The $\mathrm{W_{Hf}}$–$\mathrm{V_{O}}$ complex in ordered Hf$_{0.5}$Zr$_{0.5}$O$_{2}$ in Pc, monoclinic (polar orthorhombic phase, Hf and Zr in alternate (001) planes, charge +2, on the O site with 2 Hf at 2.13 to 2.25 Å and 2 Zr at 2.13 to 2.26 Å, atom: W with 6 O at 1.85 to 2.19 Å, part of the defect) was studied in PBEsol ΔSCF on r²SCAN geometries (remark: such values missed their lab check, which had only other elements; the ground state's spin is unsure), where its ΔE$_{B}$(W 4f) relative to W_Hf (q = +2) equals -1.49 eV.

A W atom (bonded to 1 H at 1.69 Å and 5 Se at 2.51 to 2.54 Å; bonded to the added H; 3.1 Å into the monolayer WSe2 from the other interface) at a Se vacancy with added 2 H (charge 0; 2.0 Å into the monolayer WSe2 from the interface) in a stack of amorphous HfO$_{2}$/monolayer WSe$_{2}$ stack was studied in PBEsol ΔSCF on HSE06+D3(BJ) geometries (remark: atoms' shifts narrowly missed their lab check; one small model of the interface), where its W 4f chemical shift relative to the same atom in the absence of the defect equals -0.38 eV, its ΔE$_{B}$^initial(W 4f) vs. the same atom without the defect equals -0.43 eV and its ΔE$_{B}$^final(W 4f), screening term only, vs. the same atom without the defect equals 0.05 eV.

Within PBEsol ΔSCF on r²SCAN geometries, the $\mathrm{N_{Se}}$–$\mathrm{Re_{W}}$ complex in 2H-Se$_{2}$W in P6$_{3}$/mmc, hexagonal (2H polytype, at the measured lattice, charge 0, atom: W with 1 N at 2.02 Å and 5 Se at 2.54 to 2.55 Å, 2.0 Å from the defect) (remark: such values missed their lab check, which had only other elements) is found to have a W 4f core-level shift relative to the perfect crystal of 0.16 eV.

A W atom (bonded to 1 C at 2.03 Å, 1 O at 2.55 Å and 9 W at 2.65 to 3.19 Å; bonded to the added C; in the electrode's outer plane) at C on O's site (1.5 Å outside the electrode's outer plane) in a stack of monoclinic HfO2(010) between W(110) electrodes with 5.6 more O per nm² was studied in PBEsol ΔSCF on r²SCAN geometries (remark: atoms' shifts narrowly missed their lab check; one small model of the interface), where its W 4f chemical shift relative to the same atom in the absence of the defect equals -0.24 eV, its ΔE$_{B}$^initial(W 4f) vs. the same atom without the defect equals -0.28 eV and its ΔE$_{B}$^final(W 4f), screening term only, vs. the same atom without the defect equals 0.04 eV.